Formula & Symmetry & Functional & Remark & Result \\
\hline
monoclinic Au$_{8}$Ba$_{2}$Bi$_{3}$As & Pm, no. 6 & vdW-DF3-opt2 & - & calculated band gap 0.00 eV \\
monoclinic HgAsP & C2, no. 5 & HSE06 & doubtful: it includes the strain energy of another functional's geometry & formation energy from the elements 0.14 eV/atom \\